Task: estimate the PBEsol result for the band of the antisymmetric Si-Cl stretch of Cl bonded to Si (one mode per cell) at the reacting site after the step SiH2Cl2(g) → SiHCl2* + H* (at the two atoms of one dimer (bare Si and bare C)) on clean 2×1-reconstructed Si(001) surface (2.4 nm² cell) (remark: not checked against measurements; the product may have lower forms).
Answer: infrared intensity (per cell, field normal to the surface) 0.0 km/mol

Task: estimate the rev-vdW-DF2 result for the band of the bend of SiH bonded to two Cl and O (mixed with the skeletal bend at SiH bonded to two Cl and O; the higher in wavenumber of 2 such; one mode per cell) at the reacting site after the step O-H* + SiHCl3 → O-SiHCl2* + HCl on amorphous SiO2 with 4.1 OH per nm² (1.5 nm² cell) (remark: not checked against measurements; one small patch, and a learned potential made the glass; the product may have lower forms).
Answer: infrared intensity (per cell, field normal to the surface) 4.5 km/mol

Task: estimate the rev-vdW-DF2 result for the band of the rock of NH2 bonded to two Si (one mode per cell) at the reacting site before the step N-MoCl4* + NH3 → N-MoCl3(NH2)* + HCl (earlier: MoCl5 binds at N-H and loses Cl as HCl; one surface proton had also moved) on β-Si3N4(0001) with 6.0 NH2 and 6.0 NH per nm² (1.5 nm² cell) (remark: not checked against measurements; less sure, as it couples to atoms that were held).
Answer: infrared intensity (per cell, field normal to the surface) 4.4 km/mol